When Na3Ca2AmO6 (#12) is calculated with r2SCAN, the electron mass (at 3° from [101]) is 4.2 m_e, the electron mass (along b) is 6.0 m_e and the electron mass (at 3° from [10−1]) is 8.0 m_e.

When CrVO4 (#74) is calculated with r2SCAN+U, the electron mass (along b) is 1.2 m_e, the electron mass (along c) is 1.3 m_e and the electron mass (along a) is 25 m_e.

When MgCo2(PO4)2F2 (#2) is calculated with r2SCAN+U, the electron mass (at 22° from [10−1]) is 46 m_e.

We ran r2SCAN+rVV10 on C9H10NO12Pr (#2) and found that its electron mass (at 5° from a) is 2.5 m_e and its electron mass (at 13° from the normal to the ab plane) is 15 m_e.

When C6H9ClN2O2 (#15) is calculated with r2SCAN+rVV10, the electron mass (along b) is 2.0 m_e and the electron mass (along c) is 2.2 m_e.

When C7H7MnN7O (#9) is calculated with r2SCAN+rVV10, the electron mass (at 5° from the normal to the ab plane) is 4.7 m_e, the electron mass (at 5° from a) is 11 m_e and the electron mass (along b) is 17 m_e.

When KInP2S7 (#5) is calculated with r2SCAN, the electron mass (along b) is 1.2 m_e, the electron mass (at 17° from the normal to the bc plane) is 2.2 m_e and the electron mass (at 17° from c) is 10 m_e.

We ran r2SCAN+U on Ba3Mn2IrO9 (#166) and found that its electron mass (in the ab plane) is 3.7 m_e and its electron mass (along c) is 6.9 m_e.